| compound | space group | case | theory | remark | result |
|---|---|---|---|---|---|
| atomic Cl adsorbed on bare monoclinic HfO2(001) | - | coverage 0.95 per nm² | r²SCAN+rVV10 | the surface is metastable, as it has a lower form; a bond of the surface opens | shortest bond from adsorbate Cl to surface Hf 2.49 angstrom |
| TiN(111) capped with a complete NH layer in place of the next N layer | - | reaction N-H* + SiMe3(NMe2) → N-SiMe3* + HNMe2 (SiMe3(NMe2) = (dimethylamino)trimethylsilane), slab cell with a surface area of 0.93 nm² | optB88-vdW//r²SCAN+rVV10 | r2SCAN+rVV10 missed its lab check on barriers | Ea from the adsorbed state 2.52 eV; ETS relative to the separated reactants 1.74 eV |
| a-SiO2 with a surface OH coverage of 4.1 per nm² | - | reaction O-H* + SiH3(NSi2H6) → O-SiH2(NSi2H6)* + H2, in-plane cell area 1.45 nm², pressure of the gas 10 Pa | transition-state theory on r²SCAN+rVV10 | this method missed its lab check on sticking probabilities; one patch of a glass that a learned potential made; the slab has a lower form; with estimated vibrations | log₁₀ of the Arrhenius prefactor for the surface reaction starting from the adsorbed state, in s⁻¹, at 250 °C 11.1; log10 of the forward rate constant from the adsorbed state (s⁻¹) at 250 °C -0.9 |
| TaN | P-6m2 | free-standing 0.73 nm thick (11-20) film, 5 atomic layers, 300 K, current along [0001] | RPBE on rescaled r²SCAN geometries | not checked against measurements; functionals differ widely on its moments; very sensitive to the Fermi level | G_ball/W 4.83 G₀/nm; conductance per unit cross-section in the ballistic limit 0.505 ×10¹⁵ S/m²; Sharvin conductance per unit area relative to the bulk value 18.0; conductivity relative to bulk at the same constant relaxation time 18.9; max(Gup, G_down)/G_total in the ballistic limit 50 % |
| an adatom of Al on free-standing monolayer 1T-ZrS2 | - | - | DFT-HSE06 | a further charge may be stable | q_max (stable charge states) 2 e; lower end of the range of stable charges 0.00 e |
| a-SiC:H with 42 at.% H (modeled as Si40C44H60) | - | one CO2 molecule, most favorable site in one cell, center to nearest glass atom 2.87 Å before insertion, shortest contact after insertion 2.44 Å for O–H | r²SCAN+rVV10 | not checked against measurements; the glass is a bond-switching model; for the intact gas, which may also react with the glass | gas insertion energy E_ins (w.r.t. the free gas, negative for binding) -0.44 eV; zero-point energy (ZPE) contribution to the energy of solution 0.02 eV |
| amorphous Ga-Zn oxide (Ga:Zn = 1:2) | - | Ga atom (bonded to 4 O; 2.37 Å from the defect) at interstitial H (charge -1; as a hydroxyl; nearest metals Zn at 2.4 Å, Ga at 2.4 Å, Zn at 2.4 Å, Zn at 2.7 Å and Zn at 2.7 Å) | HSE06 on r²SCAN geometries | such values missed their lab check; a learned potential made the glass; metals trap two of the electrons, and in HSE06 such forms are almost never as stable as charge +1 | gallium-71 quadrupolar coupling C_Q 10.7 MHz |
| O vacancy with one H inside, in amorphous InGaO (cation ratio In:Ga = 3:1) | - | - | DD-PBE0 | a learned potential made the glass; not checked against measurements; in r2SCAN it would probably ionise first at some sites | SD over sites of the lowest one-hop barrier from H on a metal to a hydroxyl, charge state +1 0.37 eV; standard deviation of the minimum single-jump activation energy across sites (H hopping among metals, charge +1) 0.54 eV |
| bare Ir(111) surface | - | F atom (bonded to Ti, and to Ir of the surface; one of 2 alike) of intact adsorbed TiF4, adsorbate coverage of 0.98 per nm² | RPBE ΔSCF on r²SCAN+rVV10 geometries | not checked against measurements | F 1s XPS chemical shift referenced to F bonded to Ti in the free TiF4 molecule after addition of the adsorbate-free surface's work function -3.90 eV |
| oxygen vacancy near the a-Al2O3/a-InGa3Zn2O8 interface | - | 1.9 Å into the amorphous Al2O3 from interface 2, total charge +1, reaction: H in the O vacancy → the vacancy + H on a nearby anion | DFT-HSE06 | one path at one site in one model; not checked against measurements | reaction energy 1.81 eV |
| amorphous phase of In-Ga-Zn-O with 2:3:1 cation stoichiometry | - | O atom (bonded to 3 Ga; 2.62 Å from the defect) at an O vacancy holding one H (charge +1; as H on metal; the missing O was bonded to 1 In, 2 Ga and 1 Zn; nearest metals Ga at 2.0 Å, Ga at 2.2 Å, Zn at 2.2 Å, In at 2.6 Å and Ga at 2.9 Å) | DFT-r2SCAN | not checked against measurements; a learned potential made the glass; includes a lasting rearrangement of the glass; without the cell's charged background, about 0.2 eV higher per unit of positive charge; with the core hole its sign may differ | initial-state O 1s binding energy relative to the average for oxygen in the defect-free film 0.12 eV; initial-state chemical shift of the O 1s XPS binding energy from the same atom's defect-free value -0.37 eV |
| unimolecular decomposition of the free TiFCl3 cation to F + TiCl3⁺ | - | - | ωB97M-V//ωB97X-D3(BJ) | not checked against measurements | D(0 K) 2.99 eV |
| silicon | - | (N_Si–V_Si) defect complex, Q = 0, S = 1/2, point group ~Cs | DFT-HSE06 | - | net unpaired spin on all nitrogen atoms combined 0.01 electrons; net unpaired spin on all silicon atoms combined 0.99 electrons |
| monoclinic zirconia | - | O-vacancy-assisted migration of O-site Cl, path: the lowest for long-range travel within one plane, charge +1 | DFT-HSE06 | a rival form or path lies close; not checked against measurements | lowest principal component of the activation elastic dipole tensor, transition state minus the orientation average of the ground state (positive if the crystal expands) -12.0 eV; intermediate principal component of the activation elastic dipole, saddle point minus orientation-averaged ground state (positive if it expands the crystal) 4.3 eV; maximum eigenvalue of the elastic dipole difference P_saddle − ⟨Pgs⟩, with ⟨ ⟩ the average over orientations (positive = expansive) 15.5 eV |
| substitutional nitrogen impurity (N_O) in amorphous In-Ga-Zn-O of composition In:Ga:Zn = 3:1:1 | - | O site, originally CN = 3 with r(O–Ga) = 1.85, 1.95 Å and r(O–In) = 2.16 Å | HSE06 (relaxed in HSE06) | a learned potential made the glass; not checked against measurements, and a related check on crystals missed; one site in one model | effective electron–electron correlation energy U 0.19 eV |
| a-Si3N4 slab terminated by NH2 (4.3 nm⁻²) and NH (4.3 nm⁻²) | - | reaction N-H* + SiMe(NMe2)3 → N-SiMe(NMe2)2* + HNMe2 (SiMe(NMe2)3 = tris(dimethylamino)(methyl)silane), slab cell with a surface area of 1.16 nm² | r²SCAN+rVV10 | this method missed its lab check on barriers; its edge-sharing tetrahedra may be unusually reactive; one patch of a glass that a learned potential made; the slab has a lower form | Ea from the adsorbed state 1.56 eV; ETS relative to the separated reactants 0.75 eV |
| gas-phase dissociative electron attachment e⁻ + Ta(NEt)H3 → Ta(NEt)H2 + H⁻ | - | - | B2GP-PLYP-D3(BJ)//ωB97X-D3(BJ) | not checked against measurements | thermochemical threshold at 0 K 2.88 eV |
| bare W(110) | - | reaction Hf(NMe2)4 → Hf(NMe2)3* + NMe2* (Hf(NMe2)4 = tetrakis(dimethylamido)hafnium) at a full inhibitor layer of (diethylamino)trimethylsilane (bound by SiMe3(NEt2) → SiC7H18N* + ½ H2; 2.0 per nm²), 1.48 nm² cell, gas at 10 Pa | transition-state theory on rev-vdW-DF2//r²SCAN+rVV10 | not checked against measurements; an unconfirmed saddle; its electronic state is in doubt; other bonds change too; the inhibitors move aside, over an unknown barrier; with estimated vibrations | log10 of the forward rate constant from the adsorbed state (s⁻¹) at 250 °C -12.6 |
| anatase TiO2 with 4 interstitial H and 1 Ti vacancy in 8 formula units | - | lowest arrangement found, stress-free, space group P1, the ideal anatase cell's axes a ≤ b | r²SCAN+rVV10 | not checked against measurements; includes local shifts around the defects | mean polar displacement Δ_Ti along a 0.008 angstrom; average polar displacement of Ti along b 0.021 angstrom; average polar shift of Ti in the c direction 0.026 angstrom; ionic contribution to the polarization based on formal charges 4.5 μC/cm2 |
| reaction InHBr(g) + e⁻ → InH⁻(g) + Br(g) | - | - | B2GP-PLYP-D3(BJ)//ωB97X-D3(BJ) | not checked against measurements | thermochemical threshold at 0 K 1.95 eV |
| amorphous In-Ga oxide (In:Ga = 1:2) | - | O atom (bonded to 3 Ga; to 2 In and 2 Ga without the defect; 2.80 Å from the defect) at interstitial H (charge -1; as a hydroxyl; nearest metals Ga at 2.5 Å, In at 2.6 Å, Ga at 2.7 Å, In at 2.7 Å and In at 3.5 Å) | DFT-r2SCAN | not checked against measurements; a learned potential made the glass; metals trap two of the electrons, and in HSE06 such forms are almost never as stable as charge +1; includes a lasting rearrangement of the glass; without the cell's charged background, about 0.2 eV higher per unit of positive charge; with the core hole its sign may differ | initial-state O 1s binding energy relative to the average for oxygen in the defect-free film -0.01 eV; initial-state chemical shift of the O 1s XPS binding energy from the same atom's defect-free value -0.03 eV |
| clean ScAl(110) surface (CsCl-type structure) | - | A = 128 Å² per surface cell | r²SCAN + Boltzmann transport | this method missed its lab check on pure metals; the bare face reconstructs in this cell | surface diffuseness 1 − p (0 = fully specular) 0.042; current-direction-averaged slope of film resistivity versus inverse thickness per surface, thick-film limit 1.58 μΩ cm nm; thickness-normalized surface resistivity contribution, Δρ·t per surface, thick film, [001] current direction 0.57 μΩ cm nm; thickness-normalized surface resistivity contribution, Δρ·t per surface, thick film, [1-10] current direction 2.56 μΩ cm nm; drift-momentum loss fraction 1 − p on electron scattering, as calculated before relaxation (specular = 0) 0.028; resistivity increase due to surface scattering times film thickness, per surface, for thick films with specularity set to zero 37.71 μΩ cm nm |
| two-atom system of uncharged Ar and V in free space | - | ΔE = E_pair − ΣE_atom, lowest electronic state identified | scalar-relativistic ωB97M-V | not checked against measurements | energy relative to the separated atoms at R = 1.8 Å 3.556 eV; energy relative to the separated atoms at R = 2 Å 1.561 eV; energy relative to the separated atoms at R = 2.2 Å 0.734 eV; energy relative to the separated atoms at R = 2.4 Å 0.407 eV; energy relative to the separated atoms at R = 2.6 Å 0.270 eV; energy relative to the separated atoms at R = 2.8 Å 0.195 eV |
| gallium antimonide | - | Ti_i, dopant-favourable growth limit, μ_Ti − μ_Ti(elemental) = -1.04 eV | r²SCAN+rVV10 with HSE06 band edges | an unsure finite-size correction; a lower state may be missing; not checked against measurements | defect formation energy of the +2 charge state for EF at the valence band edge 1.56 eV; defect formation energy of the +1 charge state for EF at the valence band edge 1.67 eV; formation energy (EF = Eg/2) 2.11 eV |